Q: What does DFT-LDA give for a freestanding sheet of IrNiSe₄ (space group C2/m, No. 12) (2L)?
A: The mean density of states in a window of roughly ±0.2 eV centred on E_F is 0.609 states/eV per atom.

Q: What does GGA-PBEsol give for an As atom occupying a Ni lattice site (11-fold site) in dinickel germanide (space group P6₃/mmc, No. 194) (1 out of 24)?
A: The lattice parameter a is 4.003 Å, the length of lattice vector c is 5.055 Å, the doped-site bond distance d_avg, averaged over the 11 nearest neighbours is 2.558 Å and the relative variation of the volume per atom is 2.394 %.

Q: What does r2SCAN meta-GGA give for a Se atom occupying a Te lattice site (site 3 of 8) in ordered Cd₀.₁₂₅Hg₀.₈₇₅Te (space group Cm, No. 8) (1 out of 24)?
A: The lattice parameter a is 8.029 Å, the b-axis length is 4.636 Å, the length of lattice vector c is 30.40 Å, the doped-site bond distance d_avg, averaged over the 4 nearest neighbours is 2.715 Å and the relative variation of the volume per atom is -0.730 %.

Task: estimate the r2SCAN+SOC result for the (010) surface of Mg4La2PtCu (space group Amm2) (8.7 Å film).
Answer: surface energy σ 1.01 J m⁻²

Q: What does r2SCAN+SOC give for the (110) surface of AgCu₆ (space group Immm, No. 71) (d_slab = 10.5 Å)?
A: The mean density of states in a window of roughly ±0.2 eV centred on E_F is 0.317 states/eV per atom.

Task: estimate the r2SCAN+D4 result for the (010) surface of Hg2Zn3Se4Te (space group R3m) (8.4 Å film) (remark: doubtful: it includes the strain energy of another functional's geometry).
Answer: surface energy σ 0.32 J m⁻²

Task: estimate the PET-OMat-S (machine-learned potential) result for a Fe atom occupying a Ru lattice site (next to 2 Al, 2 Rh, 4 Ru and 6 Ti) in Ti₂Ru₃RhAl₂ (space group Pmm2, No. 25) (1 out of 12).
Answer: substitution energy 0.70 eV

Task: estimate the TM result for a (101)-oriented film of Mg₃AuAg₂ (t_film ≈ 9 Å, surface ∥ parent {310}_cubic, outermost Ag → Cd).
Answer: mean density of states in a window of roughly ±0.2 eV centred on E_F 0.406 states/eV per atom